{"formula": "C4H12Cl2CuN20", "sg": "P4nc", "xc": "r2SCAN+D3(BJ)", "E_f [eV/atom]": -0.1}
{"formula": "monoclinic InPd4BiSb2", "sg": "Cc", "xc": "HISS", "calculated electronic band gap [eV]": 0.0}
{"formula": "tetragonal SrZrO3", "sg": "I4/mcm", "case": "at 3 GPa", "xc": "r2SCAN", "calculated electronic band gap [eV]": 4.3}
{"formula": "tetragonal Ag4Y3SbO4S4", "sg": "I4mm", "xc": "r2SCAN", "calculated lowest direct bandgap [eV]": 1.996}